Compound & Symmetry & Case & Method & Calculated band gap [eV] \\
\hline
cesium magnesium tribromide & P6_3/mmc & on the lattice of CsMgCl3 & DD-r2SCANH & 7.15 \\
AgPdZr4 & Cmmm & - & HISS+SOC & 0.00 \\
AuC2N3 & Cmcm & -2.4% biaxial strain in the (001) plane & TASK & 3.40 \\
ZnCdS2 & P-4m2 & - & DSH & 2.96 \\